Simulation summary

Formula & Theory & Remark & Migration barrier of the pair of substitutional Zn and a vacancy on Al sites [eV] \\
\hline
lattice diffusion of Zn in fcc Al & RPBE & the same calculation in r2SCAN missed its lab check & 0.57 \\